First-principles data

Hg<sub>2</sub>SbZr (I-4m2, #119) | MS-PBEl | DOS within ~0.2 eV of E<sub>F</sub> 0.481 states/eV per atom | average Fermi velocity 4.862 10⁵ m/s
VSn3Se8 (P-3m1) | TM | DOS within ~0.4 eV of E<sub>F</sub> 0.312 states/eV per atom | spin polarisation in the vicinity of the Fermi level 67.54 % | largest local magnetic moment (spin contribution) 1.546 μB
As<sub>2</sub>Bi<sub>3</sub>Ca<sub>3</sub>PS<sub>3</sub> (Cm, #8) | DFT-PBEsol | electron band mass 0.41 m0
AsLiO<sub>2</sub> (P4/nmm, #129) | TPSS (remark: doubtful: it includes the strain energy of another functional's geometry) | ΔE<sub>f</sub> -1.34 eV/atom